Simulation summary

crystal & symmetry & system & method & result \\
\hline
AsSb$_3$Se$_3$Te$_3$ & Pm, #6 & - & r2SCAN+rVV10 & average distance from the As site to its 6 nearest neighbors 2.904 angstrom \\
Ta$_2$NiAl$_3$ & P6$_3$/mmc, #194 & under 20 GPa pressure & DFT (PBEsol) & V/N 13.2 Å^3/atom \\